## MgSnP2 in I-42d, (110) surface
r2SCAN results
ionisation energy: 5.67 eV

## LiMgMnIn13GaAs16 in P1, (01-1) surface
r2SCAN results
molecular H<sub>2</sub>O adsorption energy (DFT, r2SCAN): -1.06 eV

## La16YIr15O48 in P-1, (012) surface
r2SCAN results
remark: may be polar
surface energy: 1.56 J m⁻²

## AlCoFe<sub>6</sub>Zr<sub>4</sub> in P-3m1
r2SCAN results
average energy of a set of vacancies: 2.69 eV

## Al<sub>19</sub>Co<sub>8</sub>Li<sub>9</sub>(11-21) slab in P-31m, NSP calculation
r2SCAN results
surface energy: 1.36 J m⁻²

## CsNi<sub>27</sub>Sn<sub>9</sub>Te<sub>18</sub> in P-6m2
r²SCAN+rVV10 results
net spin moment: 0.00 Bohr magnetons per atom

## BaFMgSb in P4/nmm
r2SCAN results
volumetric mass density: 4.82 g/cm^3
signed distance to the hull of all other phases (positive above): -25 meV per atom
E<sub>coh</sub>: 3.99 eV per atom

## Br<sub>2</sub>Ca<sub>2</sub>Cl<sub>5</sub>Cs<sub>3</sub> in I4/mmm
r²SCAN+rVV10 results
formation energy from the elements: -2.53 eV per atom

## As<sub>3</sub>CuSn<sub>2</sub>(010) slab in Cc
r²SCAN+rVV10 results
surface energy: 0.78 J m⁻²

## AlSi2C2N in Pmn21
GW (G0W0 from r²SCAN) results
calculated bandgap: 2.77 eV

## B<sub>4</sub>HfO<sub>8</sub> in Pnma
HSE06 results
mean atomic volume: 8.2 A^3/atom

## AgBi<sub>5</sub>Ni<sub>4</sub>(311) slab in Cmcm, NSP calculation
r²SCAN+rVV10 results
surface energy: 0.86 J m⁻²